compound	symmetry	system	functional	remark	result
2H-WS2 (P63/mmc) with a substitutional Nb_W density of 5.7×10²⁰ cm⁻³ (3.12% of the W sublattice)	-	bulk layered crystal, periodic array of neutral dopants, at the undoped r2SCAN+rVV10 lattice, no spin-orbit coupling	HSE06 on r²SCAN+rVV10 geometries	not checked against measurements	Fermi level below the valence band edge (undoped host with as many holes in rigid bands) 0.382 eV; density of states at the Fermi level (undoped host with as many holes in rigid bands) 2.5e+21 per eV per cm³
beta-Si3N4	P63/m	interstitial Ti, charge +2, spin 1, about S6 symmetry, nucleus: Si with 4 N at 1.72 to 1.78 Å, 3.47 Å from the atom with the most spin, mean of 6 alike	DFT-HSE06	the isotropic part lacks core polarization	principal ²⁹Si hyperfine value (smallest in size) -4.17 MHz; principal ²⁹Si hyperfine value (middle in size) -4.29 MHz; principal ²⁹Si hyperfine value (largest in size) -5.65 MHz